Calculated properties

The reaction N-H* + BCl3 → N-BCl2* + HCl (first ligand exchange) on Si(100)-(2×1) with one Si–NH<sub>2</sub> and one Si–H on every dimer (same-side NH<sub>2</sub> ordering along the row) (lateral cell size 1.18 nm²) was studied in r²SCAN+rVV10 (remark: this method missed its lab check on barriers), where its activation barrier (from the adsorbed state) equals 0.35 eV, its transition-state energy (relative to the separated reactants) equals -1.13 eV, its reverse barrier (from an intermediate) equals 0.40 eV and its overall barrier (largest rise from any state to a later one, desorption included) equals 0.92 eV.

Within r²SCAN+rVV10//rev-vdW-DF2, the reaction Al(CH3)2(Cp)* → Al(CH3)(Cp)* + CH3* on Al-terminated Al3Ta(110) (remark: this method puts whole depositions too far uphill) is found to have a reaction energy (each species adsorbed separately) of 0.36 eV.

Mo single atom on a free-standing 1H-WS<sub>2</sub> monolayer with a single O-for-S substitution in the top S layer was studied in RPBE on r²SCAN+rVV10 geometries (remark: not checked against measurements; assumes that the spin changes freely; a lower state that displaces an atom of the sheet isn't counted), where its barrier to pass through the sheet from its deepest site equals 4.16 eV.

Within rev-vdW-DF2, SiCl<sub>3</sub>N(C(CH<sub>3</sub>)(NCH<sub>3</sub>))(CH<sub>3</sub>)* on Ni-terminated δ-Ni<sub>2</sub>Si(100) (b < a < c setting) (remark: this method missed its lab check; a lower, chelated state may have been missed; some starts fell apart, so it may be short-lived) is found to have an adsorption energy (negative if bound) of -1.45 eV and a formation energy (against CH4(g), NH3(g), SiH4(g), HCl(g) and H2(g)) of 0.01 eV.

Within rev-vdW-DF2, the reaction SiBr2CH3* → SiBrCH3* + Br* on Mo(110) (remark: this method missed its lab check; a reactant or product has no intact minimum; further bonds break past the saddle) is found to have an activation barrier from the adsorbed reactant of 0.12 eV.

a slab model of the orthorhombic Pca21 HfO<sub>2</sub> (101) surface (free-standing, 8 cation layers) (polar c axis, 1 O replaced with F (2 F per O) on each face of a 36 Å² surface cell) was studied in PBEsol on r²SCAN+rVV10 geometries (remark: not checked against measurements; includes the effect of the field from its faces' net charge; it may have no barrier to the lower form; only metastable), where its excess energy per surface area (mean of both faces, relative to the crystal and free HF and H2O at 0 K) equals 0.598 J/m², its energy relative to the bulk monoclinic (P21/c) phase and free HF and H2O at 0 K equals 229.8 meV per cation and its energy change from the bare film (per O replaced by 2 F, taking up HF and giving off H2O, negative if favorable) equals -3.116 eV.

cyclo[C(CHCH)CHCHCHCH]* + O* → cyclo[C(CHC)CHCHCHCH]* + OH* on Rh(111) was studied in harmonic transition-state theory on optB88-vdW//rev-vdW-DF2 (remark: the same calculation in rev-vdW-DF2 missed its lab check on barriers), where its log10 of the forward rate constant in s⁻¹ (200 °C, per site at unit coverages) equals 0.1, its log10 of the forward rate constant in s⁻¹ (300 °C, per site at unit coverages) equals 2.5, its log10 of the forward rate constant in s⁻¹ (400 °C, per site at unit coverages) equals 4.1 and its log10 of the backward rate constant in s⁻¹ (300 °C, per site at unit coverages) equals 4.6.

Within rev-vdW-DF2, Hf(NMe2)4 adsorbed on Ir(111), with a quarter layer of O in fcc hollows (2×2) (molecularly adsorbed at 0.98 per nm²) (remark: not checked against measurements) is found to have an adsorption energy (negative if bound) of -3.12 eV.

F⁺ fragment ion production via e⁻ + ClF<sub>5</sub> → ClF<sub>4</sub> + F⁺ + 2e⁻ in the gas phase was studied in ωB97M-V//ωB97X-D3(BJ) (remark: not checked against measurements), where its thermochemical threshold energy at 0 K equals 19.20 eV.

The ligand transfer F* + AlCl(CH3)2 → CH3* + AlFCl(CH3), which hands CH3 to a top In atom (originally bonded to 6 F) on (01-12) surface of InF<sub>3</sub> (A = 1.17 nm² per surface cell) was studied in r²SCAN+rVV10, where its C-In distance at the transition state (a bond that the reaction forms) equals 2.21 Å, its Al-F distance at the transition state (a bond that the reaction forms) equals 2.29 Å, its Al-C distance at the transition state (a bond that the reaction breaks) equals 2.24 Å, its F-In distance at the transition state (a bond that the reaction breaks, shorter of two) equals 2.15 Å, its F-In distance at the transition state (a bond that the reaction breaks, longer of two) equals 2.30 Å and its lower bound on the transition state's imaginary frequency equals 119 cm-1.

the reaction dmpd* + O* → CH3C(CH)CHC(CH2)CH3* + OH* on Ru(10-15) (dmpd: 2,4-dimethylpentadienyl) was studied in harmonic transition-state theory on RPBE//rev-vdW-DF2, where its log10 of the forward rate constant in s⁻¹ (200 °C, per site at unit coverages) equals -5.1, its log10 of the forward rate constant in s⁻¹ (300 °C, per site at unit coverages) equals -1.9, its log10 of the forward rate constant in s⁻¹ (400 °C, per site at unit coverages) equals 0.4 and its log10 of the backward rate constant in s⁻¹ (300 °C, per site at unit coverages) equals 5.2.

the gas-phase reaction HCl + Si(NH2)(OSiH3)3 → NH3 + SiCl(OSiH3)3 (second reactant: a molecular model of an amino group on oxide; surface modeled: silicon oxynitride) was studied in ωB97X-D3(BJ), where its H-Cl distance (reacting bond in the first reactant) equals 1.28 Å, its H-Cl Mayer bond order (reacting bond in the first reactant) equals 0.99, its Si-N distance (reacting bond in the second reactant) equals 1.70 Å, its Si-N Mayer bond order (reacting bond in the second reactant) equals 1.31 and its Hirshfeld charge on the Si at the reaction site in the second reactant equals 0.58 e.

MeOH adsorbed on bare θ-TaN(0001), ending in Ta (coverage 1.12 per nm², intact) was studied in RPBE (remark: the same calculation in r2SCAN+rVV10 missed its lab check; the surface is metastable, as it has a lower form; at best metastable, as a reacted form is lower in r2SCAN+rVV10), where its adsorption energy (negative if bound) equals -0.44 eV.

Within r²SCAN+rVV10, tetragonal (P42/nmc) Hf<sub>0.5</sub>Zr<sub>0.5</sub>O<sub>2</sub> co-doped with Al on 6.25% and Sc on 6.25% of the cation sites, with compensating vacancies on 3.12% of the O sites (σ = 0, single SQS configuration, Hf<sub>14</sub>Zr<sub>14</sub>Al<sub>2</sub>Sc<sub>2</sub>O<sub>62</sub>) (remark: the tetragonal cell is distorted, and is tetragonal only on average) is found to have an effective coordination number of Al of 4.0, a mean bond length of Al of 1.799 Å, an effective coordination number of Hf of 6.8, a mean bond length of Hf of 2.137 Å, an effective coordination number of Zr of 6.5 and a mean bond length of Zr of 2.137 Å.

Within ωB97M-V//ωB97X-D3(BJ), the gas-phase dissociative ionization e⁻ + GeMe3Et → GeMe3⁺ + C2H5 + 2 e⁻ (remark: not checked against measurements) is found to have a thermochemical threshold energy at 0 K of 9.50 eV.

Within r²SCAN with HSE06 band edges, a sodium interstitial defect in zircon-type HfSiO<sub>4</sub> (under the most favourable growth conditions for the dopant, Δμ_Na = -0.84 eV relative to the elemental phase) (remark: a lower state may be missing; not checked against measurements) is found to have a formation energy with Fermi level at valence band top (charge +1) of -1.30 eV and a formation energy with Fermi level in mid gap of 2.32 eV.

Tricarbonyl(trimethylenemethane)ruthenium adsorbed on a full inhibitor layer of bis(dimethylamino)dimethylsilane (bound by SiMe2(NMe2)2 + H* → SiC4H12N* + C2H7N; 2.0 per nm²), less one molecule per cell, on β-Si<sub>3</sub>N<sub>4</sub>(0001) with 6.0 × 10¹⁴ cm⁻² OH and 6.0 × 10¹⁴ cm⁻² NH (slab cell with a surface area of 1.50 nm²) was studied in r²SCAN+rVV10 (remark: not checked against measurements; the slab has a lower form), where its molecular adsorption energy (negative if bound) equals -0.70 eV.

magnesium-doped wurtzite ZnO (66.7% of cation sites) (biaxially strained (+2%) (0001) film, single Mg<sub>32</sub>Zn<sub>16</sub>O<sub>48</sub> SQS, coherent polarization reversal through the layered hexagonal phase) was studied in r²SCAN (remark: not checked against measurements), where its switching barrier equals 40.1 meV per formula unit and its energy of the reversed state relative to the start, with the dopants left in place equals -0.2 meV per formula unit.

Within GGA-PBEsol, a single Mo adatom at a close-packed step of Cu(100) (remark: the adatom is metastable, as it's lower once it enters or rearranges the surface) is found to have an energy at the step's foot relative to the terrace of -0.726 eV.

orthorhombic Nb1 Re1 Si1 (Ima2, no. 46) (geometry optimized at the r²SCAN level, axis convention c < a < b) was studied in r²SCAN with spin–orbit coupling, where its product ρλ of resistivity and mean free path (constant mean free path, along a) equals 32.2 ×10⁻¹⁶ Ω m², its product ρλ of resistivity and mean free path (constant mean free path, along b) equals 39.1 ×10⁻¹⁶ Ω m², its product ρλ of resistivity and mean free path (constant mean free path, along c) equals 48.3 ×10⁻¹⁶ Ω m² and its product ρλ of resistivity and mean free path (constant mean free path, from the conductivity's mean over directions) equals 38.8 ×10⁻¹⁶ Ω m².

Within LAK on r²SCAN geometries, an O atom (bonded to 2 In and 1 Zn at 1.90 to 2.03 Å) in underdense amorphous InGaZnO<sub>4</sub> of density 4.75 g/cm³ (quenched sample no. 2, free of defects) (remark: such values missed their lab check; a learned potential made the glass) is found to have a quadrupole coupling C_Q of ¹⁷O of 4.92 MHz.

The etch step (*O)2SiCl2 + HF(g) → (*O)SiCl2F + *OH (HF breaking the Si-O back bond; once the site has reacted with 1 HCl) on hydroxylated (101) face of α-cristobalite (SiO<sub>2</sub>) bearing 4.9 Q³ silanols per nm² (1.63 nm² slab model) was studied in transition-state theory on HSE06-D3(BJ)//r²SCAN+rVV10 (remark: r2SCAN+rVV10 missed its lab check on barriers), where its log10 of the rate of crossing the barrier in s⁻¹ (from the gas at 1 Torr, per free site, 25 °C) equals -16.5, its log10 of the rate of crossing the barrier in s⁻¹ (from the gas at 1 Torr, per free site, 250 °C) equals -8.5, its log10 of the rate of crossing the barrier in s⁻¹ (from the gas at 1 Torr, per free site, 600 °C) equals -4.2, its log10 of the rate constant of crossing the barrier in s⁻¹ (from the adsorbed state, 25 °C) equals -15.9, its log10 of the rate constant of crossing the barrier in s⁻¹ (from the adsorbed state, 250 °C) equals -3.9 and its log10 of the rate constant of crossing the barrier in s⁻¹ (from the adsorbed state, 600 °C) equals 2.4.

Within r²SCAN, an unsupported 0.71-nm-thick nanosheet with (100) faces, made of cubic Co1 Si2 (Fm-3m, no. 225) (5-atomic-layer slab, Si termination on both surfaces, ordered O overlayer adsorbed on the upper one at a coverage of 7.1 atoms/nm², 300 K, current ∥ [001]) (remark: not checked against measurements) is found to have a ballistic conductance per width of 5.84 G₀/nm, a ballistic conductance per cross-sectional area of 0.639 ×10¹⁵ S/m², a ratio to the bulk's ballistic conductance per area of 0.806, a ratio to the bulk's conductivity (at the same constant relaxation time) of 0.499 and a ratio to the clean film's ballistic conductance (along the same crystal direction) of 0.726.

Within rev-vdW-DF2 on r²SCAN+rVV10 geometries, the reaction Si-O + HF → Si-F + H-O of one molecule with one Si-O bond in BPSG with an atomic ratio B:P:Si = 3:2:14 (modeled as Si<sub>28</sub>B<sub>6</sub>P<sub>4</sub>O<sub>75</sub>) (attack on Si bonded to 4 O, cleaving one typical 1.61 Å bond to O that bridges 2 Si at 137°) (remark: not checked against measurements; the glass is a bond-switching model) is found to have an energy of the molecule beside the bond before it reacts (relative to the free gas and the empty glass) of -0.16 eV.